Simulation summary

amorphous ternary oxide containing indium and zinc in a mole ratio of 1 to 2, Zn atom (bonded to 4 O; 3.78 Å from the defect) at an O vacancy holding one H (charge -1; as H on metal; the missing O was bonded to 3 In and 2 Zn; nearest metals In at 1.8 Å, Zn at 2.1 Å, In at 2.3 Å, In at 2.8 Å and Zn at 2.9 Å) | HSE06 on r2SCAN geometries (remark: such values missed their lab check; a learned potential made the glass; it may ionize in a larger cell; metals trap two of the electrons, and in HSE06 such forms are almost never as stable as charge +1) | C_Q(⁶⁷Zn): 36.4 MHz
amorphous In-Ga oxide (In:Ga = 1:1), O atom (bonded to 2 In and 1 Ga; 3.67 Å from the defect) at interstitial H (charge -1; as a hydroxyl; nearest metals Ga at 2.6 Å, In at 2.7 Å, In at 2.9 Å, In at 2.9 Å and Ga at 2.9 Å) | HSE06 on r2SCAN geometries (remark: such values missed their lab check; a learned potential made the glass; metals trap two of the electrons, and in HSE06 such forms are almost never as stable as charge +1) | C_Q(¹⁷O): 5.54 MHz
perovskite-phase CaTiO3 with 1 magnesium and 2 niobium co-substituted for titanium in every 8 formula units, lowest-energy configuration found, zero stress, space group P1, pseudocubic axes with a ≤ b ≤ c | LDA (remark: not checked against measurements) | a-axis length: 3.785 Å | length of lattice vector b: 3.801 Å | lattice parameter c: 3.816 Å | formula-unit volume: 54.87 Å3 | average M–X–M angle between connected octahedra: 151.2 deg | largest departure of a unit-cell angle from 90°: 1.6 deg
MgF2 (magnesium fluoride) in No. 136, rutile-type, tension parallel to [100] (other stress components fully relaxed) | PBEsol | true stress in tension at 30% strain: 14.7 GPa
(Ca, Si) co-doped layered hexagonal GaN with 16.7% Ca and 16.7% Si on the cation sites, layers held flat, epitaxial constraint: wurtzite-phase (0001), biaxial strain -2%, single quasirandom configuration, Ga32Ca8Si8N48 | r2SCAN+rVV10 (remark: not checked against measurements) | total energy difference with respect to the wurtzite-phase film: 534.9 meV per formula unit
a single Ag adatom on bare rutile TiO2(110), unreacted with the surface | rev-vdW-DF2 (remark: the same calculation in r2SCAN+rVV10 missed its lab check; depends on the slab's thickness) | adatom adsorption energy vs. free atom, sign chosen so that positive means bound: 0.82 eV
C-type yttria, O_i-Ge_Y, charge 0, spin 1/2, on the Y site with 6 O at a mean 2.28 Å, about C1 symmetry, nucleus: Y with 7 O at 2.18 to 2.61 Å, 2.18 Å from the atom with the most spin | PBEsol on HSE06 geometries (remark: this charge is never the stable one) | ∫(ρ↑ − ρ↓) dV over the atom's Voronoi cell: -0.007 electrons
BN in F-43m, B on N's site, charge +4, atom: N with 5 B at 1.53 to 1.80 Å, 1.6 Å from the defect | r²SCAN | net Bader charge on N in the ground state: -2.29 e | Bader charge difference Δq of N (defective minus pristine crystal): -0.10 e
amorphous ternary oxide containing gallium and zinc in a mole ratio of 1 to 2, O atom (bonded to 1 Ga and 3 Zn; 3.06 Å from the defect) at interstitial H (charge -1; as H on metal; nearest metals Zn at 1.6 Å, Ga at 2.9 Å, Zn at 3.0 Å, Zn at 3.2 Å and Ga at 3.4 Å) | r²SCAN (remark: not checked against measurements; a learned potential made the glass; usually not the lowest form at this charge; without the cell's charged background, about 0.2 eV higher per unit of positive charge; with the core hole its sign may differ) | initial-state contribution to the O 1s binding energy shift from the average over O atoms in the defect-free film: -0.12 eV | O 1s binding energy shift without final-state effects, relative to the same atom in the absence of the defect: -0.31 eV
amorphous SiO2 with 4.1 OH per nm², surface O atom (bonded to Si, and to Ta of the adsorbate; accepting an H bond from O; 0.2 Å below the adsorbate-free surface's top heavy atom; one of 2 alike) beside the adsorbed product of the step O-H* + O-Ta(NMe2)4* → (O)2Ta(NMe2)3* + HNMe2 (earlier: Ta(NMe2)5 binds at O-H and loses NMe2 as HNMe2), coverage 0.69 per nm² | r2SCAN on r2SCAN+rVV10 geometries (remark: one small patch, and a learned potential made the glass; the surface is metastable, as it has a lower form; the product may have lower forms) | O Bader charge (ground state): -1.50 e | Bader atomic charge q(O) in the core-hole final state, hole charge counted: -0.87 e | difference between the highest and lowest initial-state O 1s shifts of like atoms: 0.23 eV
amorphous oxide with a metal composition of In:Ga:Zn = 3:1:2, Zn atom (bonded to 4 O; 3.93 Å from the defect) at interstitial H (charge +1; as a hydroxyl; nearest metals In at 2.4 Å, In at 2.4 Å, Ga at 2.4 Å, Zn at 2.6 Å and Zn at 3.2 Å) | LAK on r2SCAN geometries (remark: such values missed their lab check; a learned potential made the glass) | C_Q(⁶⁷Zn): -16.4 MHz
adsorbate-free Cu (111) facet, surface Cu atom (bonded to 9 Cu, and to In of the adsorbate; 0.1 Å below the adsorbate-free surface's top heavy atom; one of 3 alike) beside intact adsorbed InCl3, surface coverage 1.14 nm⁻² | r2SCAN+rVV10 (remark: at best metastable, as a reacted form is lower) | shortest Cu–Cu bond: 2.42 Å | largest bond length d(Cu–Cu): 2.55 Å | Cu(surface)-In(adsorbate) bond distance: 2.64 Å
the reaction Sc(acac)3* → Sc(acac)2* + acac* on Al/Sc-terminated Al3Sc(111) precovered with 4.9 CH3 per nm², 2.03 nm² cell, acac: acetylacetonate | harmonic transition-state theory on optB88-vdW//rev-vdW-DF2 (remark: the same calculation in rev-vdW-DF2 missed its lab check on clean surfaces' barriers; DFT didn't follow the whole path; may be too fast, as any rise to the separated fragments isn't counted) | base-10 logarithm of the forward reaction rate constant in s⁻¹ at 200 °C: 3.2 | base-10 logarithm of the forward reaction rate constant in s⁻¹ at 300 °C: 5.0 | base-10 logarithm of the forward reaction rate constant in s⁻¹ at 400 °C: 6.2 | log10 γ (reaction probability per gas-phase collision with the surface, no blocking by the layer, 300 °C): -1.9
amorphous oxide with a metal composition of In:Ga:Zn = 2:1:3, Zn atom (bonded to 4 O; 3.21 Å from the defect) at an O vacancy holding one H (charge -1; as H on metal; the missing O was bonded to 2 In, 1 Ga and 1 Zn; nearest metals In at 1.8 Å, In at 2.2 Å, Ga at 2.4 Å, Zn at 2.8 Å and Zn at 3.4 Å) | r²SCAN (remark: such values missed their lab check; a learned potential made the glass; it may ionize in a larger cell; metals trap two of the electrons, and in HSE06 such forms are almost never as stable as charge +1; includes a lasting rearrangement of the glass) | C_Q(⁶⁷Zn): 24.6 MHz | EFG asymmetry parameter η: 0.72
MgZn7Se8 in F-43m, C on Se's site, an ordered alloy, on the 16e site with 3 Zn + 1 Mg neighbours at a mean 2.47 Å | DD-RSH-CAM | max. stable charge state q: 2 e | lowest stable net charge: -2 e
aqueous cleavage of the Si-Si bond of SiH(NH2)2-SiH3 (a cluster model of silicon-rich nitride) by F⁻, extra explicit waters: 3, etchant: 1 M, mechanism: associative | LC-ωPBE-D3(BJ)/SMD//B3LYP-D4 (remark: this method missed its lab check) | Gibbs free energy of association of the separated reactants into the reactant complex at 25 °C: 40.4 kJ/mol | Gibbs free energy change at 25 °C from the separated reactants to transition state 1 (Si-F bond-forming step): 49.9 kJ/mol | Gibbs free energy of the first intermediate (adduct) relative to the separated reactants at 25 °C: 43.7 kJ/mol | Gibbs energy change from the separated reactants to transition state 2 (Si–Si bond scission) at 25 °C: 76.1 kJ/mol | second-intermediate free energy referenced to the free reactants (bond broken, entering group bonded to the centre, 25 °C): 58.9 kJ/mol | Gibbs free energy change at 25 °C from the isolated reactants to the third transition state (transfer of hydrogen): 76.8 kJ/mol